The etch step (*O)3SiF + H(g) → (*O)2SiHF + *O• (H• breaking the Si-O back bond, from the Si side) on non-crystalline SiO2 with 4.1 F atoms per square nanometre (one Si at the site coordinated before the step to F at 1.56 Å and O at 1.61, 1.62 and 1.63 Å, 1.45 nm² simulation cell) was studied in r2SCAN+rVV10 (remark: one patch of a glass that a learned potential made; one site of one small amorphous model; the surface is metastable, as it has a lower form), where its Si-H separation at the saddle point (bond formed in the reaction) equals 1.52 Å, its Si-O separation at the saddle point (bond broken in the reaction) equals 2.09 Å and its lower bound on the imaginary frequency of the first-order saddle point equals 444 cm⁻¹.
Within r2SCAN+rVV10, the etch step (*N)SiF3 + H(g) → *N• + SiHF3(g) (H• breaking the last Si-N back bond, from the Si side; once the site has reacted with 2 HF) on β-Si3N4(0001) surface with 6.0 F atoms and 6.0 NH groups per nm² (1.50 nm² surface cell) is found to have a Si-H distance at the transition state (a bond that the reaction forms) of 1.55 Å and a scissile Si–N bond length in the transition structure of 1.93 Å.